- HfO2 in Pca21, Ta on Hf's site next to interstitial H, charge -1, spin 1/2, about C1 symmetry, nucleus: O with 1 Ta at 2.13 Å and 3 Hf at 2.19 to 2.25 Å, 2.13 Å from the atom with the most spin: r2SCAN on HSE06 geometries (remark: the electron may be partly the host's own) ¹⁷O nuclear quadrupole coupling e²Qq/h 1.73 MHz, atomic spin population (Voronoi partitioning) 0.036 electrons
- rutile germanium oxide in P4₂/mnm, Ir incorporated on the Ge sublattice, charge +1, spin 1, about D2h symmetry, nucleus: O with 3 Ge at 1.88 to 1.92 Å, 3.46 Å from the atom with the most spin, mean of 4 alike: r2SCAN on HSE06 geometries ¹⁷O nuclear quadrupole coupling e²Qq/h 7.89 MHz, atomic spin population (Voronoi partitioning) 0.006 electrons
- tetragonal hafnium(IV) silicate in I4₁/amd, complex formed by Al incorporated on the Si sublattice and La incorporated on the Hf sublattice, charge -1, spin 1/2, about C1 symmetry, nucleus: O with 1 Si at 1.64 Å and 2 Hf at 2.14 to 2.28 Å, 2.37 Å from the atom with the most spin: r2SCAN on HSE06 geometries ¹⁷O nuclear quadrupole coupling e²Qq/h 2.35 MHz, atomic spin population (Voronoi partitioning) 0.167 electrons
- rock-salt magnesium monoxide, complex formed by N incorporated on the O sublattice and Ti incorporated on the Mg sublattice, charge +2, spin 1/2, about C2v symmetry, nucleus: O with 6 Mg at 2.09 to 2.16 Å, 2.91 Å from the atom with the most spin, mean of 2 alike: r2SCAN on HSE06 geometries ¹⁷O nuclear quadrupole coupling e²Qq/h -1.17 MHz, atomic spin population (Voronoi partitioning) 0.063 electrons
- tetragonal SrTiO3 in I4/mcm, Ir on Ti's site, charge +1, spin 1, about C1 symmetry, nucleus: O with 1 Ti at 1.94 Å, 1 Ir at 1.98 Å and 2 Sr at 2.68 to 2.69 Å, 1.98 Å from the atom with the most spin: r2SCAN on HSE06 geometries (remark: some of the distortion may be the host's own) ¹⁷O nuclear quadrupole coupling e²Qq/h -5.29 MHz, atomic spin population (Voronoi partitioning) 0.051 electrons
- alpha-aluminium oxide, complex formed by Zn incorporated on the Al sublattice and Zn incorporated on the Al sublattice, charge -1, spin 1/2, about C1 symmetry, nucleus: O with 3 Al at 1.82 to 1.93 Å and 1 Zn at 1.92 Å, 3.91 Å from the atom with the most spin: r2SCAN on HSE06 geometries (remark: HSE06, which gave the structure, may spread the hole too far) ¹⁷O nuclear quadrupole coupling e²Qq/h 2.36 MHz, atomic spin population (Voronoi partitioning) 0.059 electrons
- c-indium sesquioxide, Ag incorporated on the In sublattice, charge -1, spin 1/2, on the In site with 6 O at a mean 2.19 Å, about C2 symmetry, nucleus: O with 3 In at 2.13 to 2.18 Å and 1 Ag at 2.29 Å, 2.29 Å from the atom with the most spin, mean of 2 alike: r2SCAN on HSE06 geometries ¹⁷O nuclear quadrupole coupling e²Qq/h 0.88 MHz, atomic spin population (Voronoi partitioning) 0.109 electrons
- monoclinic ZrO2 in P21/c, Zn on Zr's site, charge -1, spin 1/2, about C1 symmetry, nucleus: O with 2 Zr at 2.08 to 2.13 Å and 1 O at 2.39 Å, with the most spin: r2SCAN on HSE06 geometries (remark: this charge is never the stable one) ¹⁷O nuclear quadrupole coupling e²Qq/h -12.0 MHz, atomic spin population (Voronoi partitioning) 0.693 electrons
- wurtzite ZnO in P63mc, Cu on Zn's site next to Ga on Zn's site, charge +1, spin 1/2, about C1 symmetry, nucleus: O with 1 Ga at 1.84 Å, 2 Zn at 2.01 Å and 1 Cu at 2.20 Å, 2.2 Å from the atom with the most spin: r2SCAN on HSE06 geometries ¹⁷O nuclear quadrupole coupling e²Qq/h -2.58 MHz, atomic spin population (Voronoi partitioning) 0.001 electrons
- HfZrO4 in Pc, Sc on Hf's site next to Si on Hf's site, polar orthorhombic phase, Hf and Zr in alternate (001) planes, charge 0, spin 1/2, about C1 symmetry, nucleus: O with 1 Si at 1.88 Å, 1 Hf at 2.10 Å and 1 Zr at 2.24 Å, 2.21 Å from the atom with the most spin: r2SCAN on HSE06 geometries (remark: a lower, rearranged state exists) ¹⁷O nuclear quadrupole coupling e²Qq/h -3.21 MHz, atomic spin population (Voronoi partitioning) 0.265 electrons
- β-Ga2O3 in C2/m, F on O's site next to Li on Ga's site, charge +1, spin 1, on the Ga site with 4 O at a mean 1.84 Å and the O site with 3 Ga at a mean 1.91 Å, about Cs symmetry, nucleus: O with 3 Ga at 1.85 to 2.00 Å, 2.48 Å from the atom with the most spin, mean of 2 alike: r2SCAN on HSE06 geometries ¹⁷O nuclear quadrupole coupling e²Qq/h 2.48 MHz, atomic spin population (Voronoi partitioning) 0.173 electrons
- hexagonal lanthanum(III) oxide, Sn incorporated on the La sublattice, charge -2, spin 1/2, about C1 symmetry, nucleus: O with 5 La at 2.39 to 2.88 Å, 3.38 Å from the atom with the most spin: r2SCAN on HSE06 geometries (remark: this charge is never the stable one) ¹⁷O nuclear quadrupole coupling e²Qq/h 1.35 MHz, atomic spin population (Voronoi partitioning) 0.023 electrons
- rutile titanium(IV) oxide in P4₂/mnm, vanadium incorporated on the Ti sublattice, charge -1, spin 1, about D2h symmetry, nucleus: O with 2 Ti at 1.89 to 1.92 Å and 1 V at 2.01 Å, 2.01 Å from the atom with the most spin, mean of 4 alike: r2SCAN on HSE06 geometries ¹⁷O nuclear quadrupole coupling e²Qq/h 1.36 MHz, atomic spin population (Voronoi partitioning) 0.015 electrons
- α-quartz silicon(IV) oxide, complex formed by Mg incorporated on the Si sublattice and a Li interstitial, charge 0, spin 1/2, about C1 symmetry, nucleus: O with 1 Si at 1.67 Å and 1 Mg at 1.99 Å, with the most spin: r2SCAN on HSE06 geometries ¹⁷O nuclear quadrupole coupling e²Qq/h -12.7 MHz, atomic spin population (Voronoi partitioning) 0.764 electrons
- rutile tin(IV) oxide in P4₂/mnm, Ru incorporated on the Sn sublattice, charge 0, spin 1, about D2h symmetry, nucleus: O with 1 Ru at 1.99 Å and 2 Sn at 2.10 Å, 1.99 Å from the atom with the most spin, mean of 2 alike: r2SCAN on HSE06 geometries ¹⁷O nuclear quadrupole coupling e²Qq/h 6.14 MHz, atomic spin population (Voronoi partitioning) 0.099 electrons